DFT results

formula  symmetry  method  bottom of the unoccupied 4f states (r2SCAN+U) [eV]  highest filled 4f level in r2SCAN+U [eV]
Eu2LiNaF6  R-3  r²SCAN+U, with Eu²⁺ and U = 5 eV  14.7  3.8